Calculated properties

Crystal & Symmetry & Case & Functional & Calculated minimum direct band gap [eV] \\
\hline
Sr2Ca2As2Se & I4/mmm & at 1 GPa & PBEsol0 & 1.622 \\
trigonal PtZrHfS$_{6}$ & P3m1, No. 156 & - & r2SCAN+D3(BJ) & 1.488 \\